Crystal, System, Theory, "Mean distance from Si to 4 Ga neighbours (for the defect's Si, 64-site cell, one k-point) [Å]"
ZB GaAs, "Si_As–Te_As, charge 0, Cs symmetry", HSE06 at r2SCAN's lattice, 2.369